First-principles data

crystal; symmetry; case; method; remark; result; experiment
ZrPt2In; Pm-3m; -; PET-OMAD-S (machine-learned potential); -; enthalpy of formation -0.78 eV atom⁻¹; -
ordered Ba0.25Sr0.5Ca0.25S; Cmmm; -2% biaxial strain in the (001) plane; DFT (r2SCAN); -; cell volume per atom 27.1 Å3/atom; -
GdGa2; P6/mmm; +1% uniaxial strain along [1-100]; DFT-PBEsol; -; "unit-cell edge length a 4.217 angstrom; unit-cell parameter c 4.056 angstrom; crystal density 7.933 g/cc; mean NN distance 2.668 angstrom; smallest first-neighbour distance of gallium 2.425 angstrom; longest Ga bond length in the first coordination shell 2.434 angstrom"; unstrained GdGa2 (AlB2 type, P6/mmm): a = 4.221, c = 4.141 Å (X-ray diffraction)
Hf3B2N; P-3m1; +2.4% uniaxial strain along [0001], other dimensions held; SCAN+rVV10; -; electronic DOS in a window of about ±0.2 eV centered on the Fermi energy 0.310 states/eV per atom; -
V3C2; Cmcm; -; HISS; without LO-TO splitting; highest Γ-point phonon frequency 840 1/cm; -
Fe3AlSiGe; P4/mmm; -; MS2; -; electronic DOS in a window of about ±0.4 eV centered on the Fermi energy 0.444 states/eV per atom; -
ordered Hf0.5Zr0.5N; Pmmn; -; MS2; doubtful: it includes the strain energy of another functional's geometry; enthalpy of formation -1.87 eV atom⁻¹; -
W4N3; Cmmm; -; DFT (r2SCAN); -; "crystal density 16.58 g/cc; mean NN distance 2.167 angstrom; unit-cell edge length a 6.117 angstrom; cell length b 8.544 angstrom; unit-cell parameter c 2.980 angstrom; W-site bond distance averaged over the first neighbor shell 2.201 angstrom"; -
C8H6S2; P2_1/c; -; optB88-vdW; doubtful; hole effective mass (harmonic mean over directions) 5.020 m₀; -
BaCaNH; P6_3mc; -; TASK; doubtful; hole effective mass (harmonic mean over directions) 2.139 m₀; -
Zr4FeNiSb2; Pm; on the lattice of Zr4FeNiAs2; PBEsol+DMFT; -; calculated energy band gap 0.00 eV; -
SrPdO3; P6_3/mmc; -; PBEsol+DMFT; -; "max. long-lived d moment (PM state) 0.023 μB; largest instantaneous d-electron local moment 1.104 μB"; -
magnesium oxide; Fm-3m; -; rev-vdW-DF2; -; calculated energy band gap 4.76 eV; band gap = 7.8 eV (direct)
Ba4Au2BiP; Pmmm; -; MACE-MPA-0 (machine-learned potential); -; cell volume per atom 34.4 Å3/atom; -
ordered MgS0.25Se0.5Te0.25; C222; +0.8% uniaxial strain along [001]; hybrid DFT (HSE06); -; calculated minimum direct band gap 3.276 eV; -
RbLiMoO4; P63; -; DFT-PBEsol; without LO-TO splitting; highest Γ-point phonon frequency 923 1/cm; -
SnWSe4; C2/m; -; hybrid DFT (HSE06); doubtful: it includes the strain energy of another functional's geometry; enthalpy of formation -0.26 eV atom⁻¹; -
Fe2Rh3Pt2; C2/m; on the lattice of Ir2Rh3Pt2; DFT-PBEsol; -; magnetic moment 1.03 μ_B/atom; -
C24H20Si; P-42_1c; -1% biaxial strain in the (110) plane; rVV10; -; electron effective mass 1.71 m₀; -
Ni5GeSi; P4/mmm; -; PET-OMat-S (machine-learned potential); without LO-TO splitting; highest Γ-point phonon frequency 406 1/cm; -
In8As3Sb5; C222; -; DFT-PBEsol; -; electronic DOS in a window of about ±0.4 eV centered on the Fermi energy 0.420 states/eV per atom; -
TiNiAl4; F222; -; hybrid DFT (HSE06); -; calculated energy band gap 0.00 eV; -
SbGaO2Se; P4mm; +0.75% biaxial strain in the (001) plane; DFT-PBEsol; -; calculated minimum direct band gap 1.461 eV; -
ordered Ga0.75Al0.25Te0.25Se0.75; P3m1; +1.5% biaxial strain in the (0001) plane; HSE06+D3; -; cell volume per atom 27.2 Å3/atom; -